Q: What does DFT-r2SCAN give for intermetallic SrMg2Bi2(10-11) surface (space group No. 164)?
A: The valence band maximum below the vacuum level is 3.89 eV.

Task: estimate the the study of a defect (r2SCAN+rVV10, against HSE06's band edges) result for Li_Ga in AgGaTeS (space group No. 9).
Answer: defect formation energy E_f (EF at midgap, most favorable chemical potentials) 1.35 eV

Q: What does r2SCAN+rVV10 give for intermetallic Li9AgCd2 (space group No. 2)?
A: The cell volume per atom is 17.8 Å^3/atom.

Q: What does r2SCAN+rVV10 give for Ca3AuN (space group Pm-3m)?
A: The shear modulus is 33 GPa and the Young modulus is 84 GPa.

Task: estimate the DFT-PBEsol result for intermetallic SrAg9Zn2(111) surface (space group No. 141).
Answer: surface formation energy 1.04 J/m²

Task: estimate the DFT-r2SCAN result for the (100) surface of ScMgGa2 (space group P4/mmm) (remark: on the MgGa side of (100), nearest to Ga).
Answer: energy barrier for dissociating gaseous H2 on the surface (r²SCAN) 0.532 eV and r²SCAN transition state energy for dissociative chemisorption of H2 0.53 eV

Q: What does DFT-r2SCAN give for SmNi2Zn9 (space group I41/amd)?
A: The crystal density is 8.10 g/cm3, the energy relative to competing phases is -8 meV per atom and the total DOS at the Fermi energy is 0.57 per eV per atom.

Task: estimate the evGW0 from r2SCAN result for Cd3TeS2 (space group No. 43).
Answer: Eg^dir (evGW₀) 2.03 eV